First-principles data

Q: What does r²SCAN give for an O atom (bonded to 2 In and 1 Zn; 2.73 Å from the defect) at an O vacancy holding one H (charge +1; as H on metal; the missing O was bonded to 1 In and 2 Zn; nearest metals In at 1.9 Å, Zn at 2.2 Å, Zn at 2.3 Å, Zn at 3.3 Å and In at 4.1 Å) in underdense amorphous InGaZnO₄ of density 5.24 g/cm³ (remark: such values missed their lab check; a learned potential made the glass; includes a lasting rearrangement of the glass)?
A: The ¹⁷O quadrupolar coupling constant C_Q is 6.22 MHz and the asymmetry parameter η of the electric field gradient tensor is 0.28.